Compound & Case & Method & Remark & Result \\
\hline
amorphous In-Ga-Zn oxide (In:Ga:Zn = 2:2:1) & O atom (bonded to 3 In and 1 Ga at 1.97 to 2.33 Å), defect-free, quenched sample 6 & r²SCAN & such values missed their lab check; a learned potential made the glass & quadrupole coupling C_Q of ¹⁷O -2.33 MHz; field-gradient asymmetry η 0.57 \\
single Cu atom on freestanding 1H-MoS$_2$ monolayer with two adjacent S column vacancies (four S atoms missing) & - & HSE06+rVV10 on r2SCAN+rVV10 geometries & the same calculation in r2SCAN+rVV10 missed its lab check; a lower state that displaces an atom of the sheet isn't counted & binding energy (at its deepest site, against the free atom, positive if bound) 3.35 eV; energy relative to an adatom on the pristine sheet (at its deepest site) -1.98 eV \\
gas-phase dissociation WF5(NEtMe) → WF4(NEtMe) + F & - & PBE0-D3(BJ)//ωB97X-D3(BJ) & not checked against measurements & bond dissociation energy at 0 K 4.40 eV \\
MeOH adsorbed on bare hexagonal La2O3(0001) & coverage 0.83 per nm², reacted: split into CH3O (on La) and H (on La and O), 1 O-H bond opened & rev-vdW-DF2//r2SCAN+rVV10 & other products may be lower & reactive adsorption energy from the gas (negative if exothermic) -0.75 eV \\
surface reaction HI* + Cl* → HCl* + I* on the Co(0001) surface & - & optB88-vdW//rev-vdW-DF2 & the same calculation in rev-vdW-DF2 missed its lab check & activation barrier from the separately adsorbed reactants 0.03 eV \\
the gas-phase reaction Zn(dmap)2 → Zn(dmap) + dmap & dmap: 1-dimethylamino-2-propoxo & a collision-limit estimate on PBE0-D3(BJ) & not checked against measurements & log10 of an upper bound on the high-pressure rate constant in s⁻¹ (200 °C) -21.1; log10 of an upper bound on the high-pressure rate constant in s⁻¹ (300 °C) -13.7; log10 of an upper bound on the high-pressure rate constant in s⁻¹ (400 °C) -8.4 \\
H-covered In0.5Ga0.5P(001)-2×2 & reaction Al(CH3)3(g) + H* → Al(CH3)2* + CH4(g) (exchange with a surface group; the molecule's C atom bonds to the surface group's H atom, and the rest of the molecule stays on the surface) at a surface P atom, one H on each dimer, 1.28 nm² cell & rev-vdW-DF2//r2SCAN+rVV10 & not checked against measurements; one random arrangement of the alloy & activation barrier (from the adsorbed state) 0.82 eV; transition-state energy (relative to the separated reactants) -0.20 eV; reverse barrier (from the adsorbed products) 0.92 eV \\
Ga$_2$O$_3$ with an amorphous structure & Ga atom (with a share of the trapped electrons; neighbours O at 1.96, 1.97, 1.98 and 2.17 Å; nearest metal Ga at 2.52 Å; 1.72 Å from the defect) at an O vacancy (charge 0; the missing O was bonded to 3 Ga; nearest metals Ga at 1.3 Å, Ga at 1.7 Å, Ga at 2.4 Å, Ga at 3.3 Å and Ga at 3.7 Å) & LAK on r2SCAN geometries & such values missed their lab check; a learned potential made the glass & quadrupole coupling C_Q of ⁷¹Ga -17.6 MHz; field-gradient asymmetry η 0.31 \\